Computed values

compound & system & method & shortest nonbonded distance from adsorbate B to surface N [Å] & largest change in B-H bond length on adsorption [Å] \\
\hline
B$_2$H$_6$ adsorbate on NH$_2$/NH-terminated β-Si$_3$N$_4$(0001) (6.0 NH$_2$ nm⁻², 6.0 NH nm⁻²) & coverage 0.67 per nm², intact & r2SCAN+rVV10 & 3.16 & 0.004 \\